DFT results

| Compound | Space group | Theory | Volume per atom [Å^3/atom] |
|---|---|---|---|
| Sc3Br2ClI6 | Cm | PET-OMat-S+D3(BJ) (machine-learned potential) | 40.8 |